We ran LAK on r2SCAN geometries on a Ga atom (bonded to 3 O and 1 H; to 4 O without the defect; 1.73 Å from the defect) at an O vacancy holding two H (charge 0; as two H on metals; the missing O was bonded to 3 Ga; nearest metals Ga at 1.8 Å, Ga at 2.1 Å, Ga at 2.2 Å, Zn at 3.4 Å and Ga at 3.5 Å) in amorphous GaZnO_x (Ga/Zn = 2/1) (remark: such values missed their lab check; a learned potential made the glass) and found that its C_Q (e²qQ/h) of ⁷¹Ga is 28.0 MHz.
When a Ga atom (bonded to 5 O; 3.18 Å from the defect) at an O vacancy with one H 6.0 Å away (charge -1; as H on metal; the missing O was bonded to 1 In and 2 Ga; the metals nearest to the vacant site are In at 2.0 Å, Zn at 2.3 Å, Ga at 2.5 Å, Ga at 3.0 Å and In at 3.1 Å) in amorphous oxide with a metal composition of In:Ga:Zn = 2:3:1 is calculated with LAK on r2SCAN geometries (remark: such values missed their lab check; a learned potential made the glass; it may ionize in a larger cell; metals trap two of the electrons, and in HSE06 such forms are almost never as stable as charge +1; the sign means little, as η is near 1), the C_Q (e²qQ/h) of ⁷¹Ga is 17.2 MHz.
When a Ga atom (bonded to 6 O; 4.00 Å from the defect) at an O vacancy holding one H (charge -1; as H on metal; the missing O was bonded to 3 Ga; nearest metals Ga at 1.7 Å, Ga at 1.7 Å, Ga at 2.0 Å, Ga at 3.3 Å and Ga at 3.3 Å) in amorphous Ga2O3 is calculated with LAK on r2SCAN geometries (remark: such values missed their lab check; a learned potential made the glass; metals trap two of the electrons), the C_Q (e²qQ/h) of ⁷¹Ga is 20.1 MHz.
When a Ga atom (bonded to 4 O; 3.65 Å from the defect) at an O vacancy holding one H (charge -1; as H on metal; the missing O was bonded to 2 In and 1 Ga; nearest metals Zn at 1.6 Å, Ga at 1.7 Å, In at 2.3 Å, In at 2.5 Å and In at 3.7 Å) in amorphous oxide with a metal composition of In:Ga:Zn = 1:2:1 is calculated with LAK on r2SCAN geometries (remark: such values missed their lab check; a learned potential made the glass; metals trap two of the electrons, and in HSE06 such forms are almost never as stable as charge +1), the C_Q (e²qQ/h) of ⁷¹Ga is 9.7 MHz.
We ran LAK on r2SCAN geometries on a Ga atom (bonded to 4 O; 3.62 Å from the defect) at an O vacancy (charge +2; the missing O was bonded to 2 Ga and 1 Zn; nearest metals Ga at 2.3 Å, Zn at 2.4 Å, Ga at 2.6 Å, Ga at 3.5 Å and Ga at 3.6 Å) in amorphous oxide with a metal composition of In:Ga:Zn = 1:4:1 (remark: such values missed their lab check; a learned potential made the glass) and found that its C_Q (e²qQ/h) of ⁷¹Ga is 7.0 MHz.
When a Ga atom (bonded to 4 O; to 5 O without the defect; 3.17 Å from the defect) at an O vacancy holding one H (charge -1; as H on metal; the missing O was bonded to 2 In and 1 Ga; nearest metals Ga at 1.6 Å, In at 2.4 Å, In at 2.5 Å, Ga at 3.2 Å and Ga at 3.4 Å) in amorphous InGaO_x (In/Ga = 1/2) is calculated with r²SCAN (remark: such values missed their lab check; a learned potential made the glass; metals trap two of the electrons, and in HSE06 such forms are almost never as stable as charge +1; includes a lasting rearrangement of the glass), the C_Q (e²qQ/h) of ⁷¹Ga is -29.6 MHz and the quadrupolar asymmetry parameter ηQ is 0.75.
We ran r²SCAN on a Ga atom (bonded to 4 O; 3.77 Å from the defect) at interstitial H (charge +1; as a hydroxyl; nearest metals Ga at 2.4 Å, Ga at 2.5 Å, Ga at 2.7 Å, Ga at 3.1 Å and Ga at 3.4 Å) in amorphous GaZnO_x (Ga/Zn = 5/1) (remark: such values missed their lab check; a learned potential made the glass; includes a lasting rearrangement of the glass) and found that its C_Q (e²qQ/h) of ⁷¹Ga is 13.4 MHz and its quadrupolar asymmetry parameter ηQ is 0.14.
When a Ga atom (bonded to 5 O; 3.47 Å from the defect) at an O vacancy holding one H (charge -1; as H on metal; the missing O was bonded to 3 In and 1 Ga; nearest metals In at 1.9 Å, Ga at 2.1 Å, In at 2.1 Å, In at 2.6 Å and In at 3.3 Å) in amorphous In-Ga oxide (In:Ga = 2:1) is calculated with HSE06 on r2SCAN geometries (remark: such values missed their lab check; a learned potential made the glass; the structure isn't a minimum in HSE06; it may ionize in a larger cell; metals trap two of the electrons, and in HSE06 such forms are almost never as stable as charge +1), the C_Q (e²qQ/h) of ⁷¹Ga is -15.0 MHz.
When a Ga atom (bonded to 5 O; 3.70 Å from the defect) at interstitial H (charge -1; as H on metal; nearest metals In at 1.8 Å, Zn at 1.9 Å, Ga at 2.7 Å, Zn at 2.8 Å and In at 3.6 Å) in amorphous In-Ga-Zn oxide (In:Ga:Zn = 2:1:2) is calculated with LAK on r2SCAN geometries (remark: such values missed their lab check; a learned potential made the glass; usually not the lowest form at this charge; includes a lasting rearrangement of the glass; the sign means little, as η is near 1), the C_Q (e²qQ/h) of ⁷¹Ga is 15.9 MHz.
We ran r²SCAN on a Ga atom (bonded to 4 O; 3.84 Å from the defect) at an O vacancy (charge +2; the missing O was bonded to 2 Ga and 1 Zn; nearest metals Zn at 2.5 Å, Ga at 2.9 Å, Ga at 2.9 Å, Zn at 2.9 Å and Ga at 3.1 Å) in amorphous Ga-Zn oxide (Ga:Zn = 1:1) (remark: such values missed their lab check; a learned potential made the glass; includes a lasting rearrangement of the glass) and found that its C_Q (e²qQ/h) of ⁷¹Ga is -18.2 MHz and its quadrupolar asymmetry parameter ηQ is 0.82.
We ran r²SCAN on a Ga atom (bonded to 5 O; to 4 O without the defect; 3.71 Å from the defect) at an O vacancy with one H 2.4 Å away (charge -1; as H on metal; the missing O was bonded to 1 In and 2 Ga; the metals nearest to the vacant site are Ga at 1.3 Å, In at 1.9 Å, Ga at 2.2 Å, Ga at 3.6 Å and In at 3.6 Å) in amorphous In-Ga oxide (In:Ga = 1:1) (remark: such values missed their lab check; a learned potential made the glass; metals trap two of the electrons, and in HSE06 such forms are almost never as stable as charge +1) and found that its C_Q (e²qQ/h) of ⁷¹Ga is -13.2 MHz and its quadrupolar asymmetry parameter ηQ is 0.53.
When a Ga atom (bonded to 4 O and 1 H; to 4 O without the defect; 2.11 Å from the defect) at an O vacancy holding one H (charge -1; as H on metal; the missing O was bonded to 1 In and 2 Ga; nearest metals Ga at 1.3 Å, Ga at 1.8 Å, In at 2.4 Å, Ga at 3.1 Å and Ga at 3.6 Å) in amorphous InGaO_x (In/Ga = 1/5) is calculated with LAK on r2SCAN geometries (remark: such values missed their lab check; a learned potential made the glass; the structure isn't a minimum in HSE06; it may ionize in a larger cell; metals trap two of the electrons, and in HSE06 such forms are almost never as stable as charge +1), the C_Q (e²qQ/h) of ⁷¹Ga is -17.4 MHz.